{"compound": "e + CrOBr3 → O + CrBr3+ + 2e (dissociative ionization, gas phase)", "method": "ωB97M-V//ωB97X-D3(BJ)", "remark": "not checked against measurements; unsure, as CCSD(T) disagrees; a ground state's spin is unsure; spin-contaminated", "thermochemical threshold energy at 0 K [eV]": 13.63}
{"compound": "free pair of neutral oxygen and mercury atoms", "system": "state: lowest found, ratio: interaction energy / unscreened nuclear repulsion energy", "method": "scalar-relativistic r2SCAN", "remark": "not checked against measurements", "screening function (0.2 Å apart)": 0.217, "screening function (0.25 Å apart)": 0.168, "screening function (0.3 Å apart)": 0.131, "screening function (0.35 Å apart)": 0.102, "screening function (0.4 Å apart)": 0.0816, "screening function (0.45 Å apart)": 0.0660}